Computed values

Au1 O1 (space group C2/c) was studied in HSE06 + SOC, where its intrinsic S(300 K) along the σ_max axis equals 86 uV/K, its intrinsic S(600 K) along the σ_max axis equals 60 uV/K, its intrinsic S(900 K) along the σ_max axis equals 52 uV/K, its Seebeck coeff. (intrinsic, 2nd most conductive direction, 300 K) equals 22 uV/K, its Seebeck coeff. (intrinsic, 2nd most conductive direction, 600 K) equals -30 uV/K and its Seebeck coeff. (intrinsic, 2nd most conductive direction, 900 K) equals -66 uV/K.